Calculated properties

compound; space group; theory; result
Ga3Si5P2; Pmma, No. 51; GGA-PBEsol; "density 3.35 g/cm³; states at Fermi level 0.09 per eV per atom"
LiHgAlF6; P-31c, No. 163; r²SCAN; "density 5.46 g/cm³; energy above competing phases 0 meV/atom; cohesive energy 4.18 eV/atom"
SrMgTaN3; Cc, No. 9; r²SCAN; magnetic moment 0.00 μB per atom
TaBeAlSi; I-4m2; r²SCAN; "density 7.59 g/cm³; cohesive energy 5.30 eV/atom; states at Fermi level 0.097 per eV per atom"